[r2SCAN meta-GGA] Sr3Si2N2 [P21/m, #11]: cell volume per atom = 21.8 A^3/atom
[r2SCAN meta-GGA] Cs3GaWO6 [P2]: ΔHf = -2.21 eV atom⁻¹
[r²SCAN with independent particles and r²SCAN+rVV10's gap] SrSnSeS [Pmm2], gap: own, wavelength: 589, thickness: 500: high-frequency dielectric constant ε∞ in the independent-particle approximation = 12.03
[r²SCAN+rVV10] Hf4NiP2Te2 [P-3m1, #164]: ΔHf = -0.98 eV atom⁻¹
[HSE06 hybrid DFT] LiWO3(OH)·H2O [P21, #4]: theoretical direct band gap = 3.93 eV
[HSE06 hybrid DFT] Sr2(BH4)I3 [P3m1]: theoretical bandgap = 4.11 eV
[DFT (PBEsol)] KYbIn5 [P4/mmm, #123]: resistivity ρ at 300 K = 25.7 uOhm cm
[r2SCAN meta-GGA] Ca3GaN [Pm-3m]: magnetization M = 0.00 μB/atom
[r2SCAN meta-GGA] Ru2GaAl2 [I4mm, #107]: phonon-limited resistivity at 300 K along the most conductive direction (r2SCAN) = 8.28 uOhm cm, ρ_max/ρ_min over crystal directions in r2SCAN = 3.28, ρph(77 K) from Ziman's formula with r2SCAN = 1.33 uOhm cm, r2SCAN relative temperature coefficient of the electron-phonon resistivity, d(ln ρ)/dT, at 300 K = 0.383 % per K, electron mean free time in the Drude model at 300 K = 24.9 fs, r2SCAN plasma frequency = 4.27 eV
[r2SCAN meta-GGA] BaZn3Sb3 [C2/m, #12]: mass per unit volume = 5.71 g cm⁻³, energy of cohesion = 2.43 eV atom⁻¹, DOS(EF) = 0.072 per eV per atom
[r²SCAN+rVV10] Pb3V2O8 [C2/c, #15]: ΔHf = -2.10 eV atom⁻¹ [observed: Pb3V2O8 (P21/c): formation enthalpy = -2374 kJ/mol (298 K)]
[r2SCAN meta-GGA] orthorhombic BaCl2 [Pnma]: high-frequency dielectric constant = 3.06, lowest zone-center optical phonon frequency = 35 cm⁻¹, wavenumber of the highest vibrational mode at the Brillouin zone center with TO–LO splitting = 232 cm⁻¹, mean infrared-active phonon frequency = 91 cm⁻¹
[r²SCAN+rVV10, averaged at 300 K] KCuZnHfSe4 [Ama2, #40]: direction-averaged hole mass = 0.94 m_e
[r2SCAN meta-GGA] PtSi2 [Fm-3m, #225]: mass per unit volume = 8.71 g cm⁻³, energy of cohesion = 5.43 eV atom⁻¹, DOS(EF) = 0.246 per eV per atom
[DFT (PBE)] RbBi2F7 [Cmm2]: hole effective mass in the heaviest direction = 3.63 m_e, valence-band DOS effective mass = 2.50 m_e, VB1–VB2 splitting at the VBM = 0.80 eV, minimum energy spacing between the highest and second-highest valence bands near the band edge = 0.39 eV, mean effective mass ratio max(me*, mh*)/min(me*, mh*) = 1.39, mean effective mass m* of the heavier charge carrier = 1.33 m_e
[r²SCAN, of the electrons alone, at long wavelengths] BaF2 [P-62m, #189]: refraction index = 1.571, birefringence δ = 0.013 [observed: BaF2 (Fm-3m): refractive index = 1.458 (at 4000 nm)]
[r2SCAN meta-GGA] anti-K2NiF4-type Ba4Sb2O: ΔHf = -1.79 eV atom⁻¹
[r2SCAN meta-GGA] Zr3FeAl3Ge2 [P-62m, #189]: maximum local magnetic moment = 1.52 Bohr magnetons, magnetic polarization J = 0.00 T, spin polarization ratio at the Fermi energy (absolute value) = 0.0 %, energy advantage of parallel spin alignment over the best alternative arrangement = -17.1 meV per magnetic atom
[r2SCAN meta-GGA] YNi2RhPt2 [Cmmm, #65] (remark: the magnetic order is undecided): magnetization M = 0.00 μB/atom
[vdW-DF-cx] AgAuBr2 [Pccm, #49]: magnetization M = 0.00 μB/atom
[r²SCAN+rVV10] NaInTe2 [Pna21, #33]: theoretical bandgap = 1.83 eV
[HSE06 hybrid DFT] ZrS3 [P21/m, #11]: theoretical direct band gap = 2.04 eV [observed: smallest direct gap = 2.57 eV (ZrSe3 type, single crystal, E perpendicular to b, optical absorption)]
[r2SCAN meta-GGA] TaRuSb [F-43m, #216]: ΔHf = -0.46 eV atom⁻¹
[r²SCAN+rVV10] Li3AcBi2 [P-3m1, #164]: electron effective mass m* = 0.32 m_e
[evGW0 from r²SCAN] demicheleite-(Cl) (BiSCl): minimum direct band gap (evGW0) = 3.02 eV [observed: band gap = 1.89 eV (SbSI type)]
[r²SCAN with spin-orbit coupling] Sb2Po2Se [R-3m, #166]: signed inversion gap at the r2SCAN level (positive if normal, negative if inverted) = -0.84 eV
[r²SCAN+rVV10] Pb2BrClF2 [P4/nmm, #129]: mass per unit volume = 7.49 g cm⁻³, energy of cohesion = 3.78 eV atom⁻¹
[r2SCAN meta-GGA] LaNi5Sb3 [Cmcm, #63]: theoretical bandgap = 0.00 eV
[r²SCAN+D4] Zr(CN2)2 [Pbcn, #60]: magnetization M = 0.00 μB/atom
[r²SCAN+rVV10] Li2Sr3Ge3 [Cmcm, #63]: largest principal plasma frequency = 2.91 eV, plasma frequency anisotropy ωp,max/ωp,mid = 1.2
[r2SCAN meta-GGA] CaBr2O4 [Fddd] (remark: without LO-TO splitting): ω_max(Γ) = 718 cm⁻¹
[r²SCAN+rVV10] Sr2AtBrF2 [P4mm, #99]: mass per unit volume = 5.61 g cm⁻³, signed distance to the hull of all other phases (positive above) = 12 meV/atom